Computed values

Task: estimate the r2SCAN result for Ga substituting for Ge in α-quartz GeO2 [P3121] (11.1% Ga).
Answer: a-axis length 5.008 angstrom, length of lattice vector c 5.644 angstrom, avg. dopant–NN distance (4 neighbors) 1.837 angstrom and change in average atomic volume 0.520 %

Q: What does rev-vdW-DF2 give for a neutral Th vacancy in ThGeSe [I4/mmm] (30-atom cell, from the pure elements) (remark: doubtful: it includes the strain energy of another functional's geometry)?
A: The formation energy is 4.98 eV.

Q: What does PBEsol give for TaTe4(110) [P4/mcc, No. 124] (13.8 Å film)?
A: The surface energy σ is 0.29 J/m².

Task: estimate the PBE result for Ni3FeB2 [Fmm2, No. 42].
Answer: ΔEf -0.25 eV atom⁻¹

Q: What does SevenNet-l3i5 (machine-learned potential) give for In4S5Se [C2, No. 5] (remark: without LO-TO splitting)?
A: The highest Γ-point phonon frequency is 306 cm-1.

Task: estimate the PBE result for Ga3P2As(110) [Cmc21, No. 36] (7.6 Å film).
Answer: ionization potential 5.42 eV

Task: estimate the PBEsol result for NbTiZrN3(010) [Imm2, No. 44] (8.8 Å film).
Answer: electron work function 2.71 eV

Task: estimate the PBE result for an atomically thin sheet of Ge4SeS3.
Answer: ionization potential 4.24 eV